Simulation summary

Sn6Se2S3 (C2) / HSE (remark: doubtful: it includes the strain energy of another functional's geometry) / ΔE_mix vs. C2/m Sn6S5 and C2/m Sn6Se5 6.228 meV per atom